As measured, Ca2GeO4 (cunyite, Pnma) has a thermal conductivity of 0.03 W/(cm K) (298 K, Cr4+-doped laser crystal). Within r²SCAN, dicalcium germanate (Ca$_{2}$GeO$_{4}$) (space group P2$_{1}$/c) is found to have a r2SCAN phonon thermal conductivity in the a direction at room temperature from Boltzmann transport theory of 2.04 W/mK, a b-axis κ$_{l}$ at room temperature obtained by solving the BTE with the r²SCAN functional of 2.51 W/mK, a κ$_{ph}$ ∥ c (300 K, BTE, r2SCAN) of 2.16 W/mK, a mean free path above which phonons carry half of the heat at room temperature (Boltzmann transport, r²SCAN) of 8.7 nm, a κ$_{L}$ (avg., isotopically pure, 300 K, r2SCAN-BTE) of 2.25 W/mK and a four-phonon contribution to the total scattering rate of heat-carrying phonons at room temperature (BTE, r2SCAN) of 16.5 %.